TaTiBa2O6 (space group P4/mmm, no. 123)
functional: SCAN
remark: doubtful: it includes the strain energy of another functional's geometry
heat of formation: -3.4 eV/atom

TiHfTe4 (space group P-4m2, no. 115)
functional: MACE-MPA-0 (machine-learned potential)
heat of formation: -0.4 eV/atom